Calculated properties

C15 Rh<sub>2</sub>La
functional: r2SCANh
net spin moment: 0.0 μB per atom